Computed values

Q: What does DFT (r2SCAN) give for Al₄Ca₂CuIr [Amm2]?
A: The stiffness coefficient c44 is 40.2 GPa, the stiffness coefficient c55 is 37.2 GPa and the stiffness coefficient c66 is 77.7 GPa.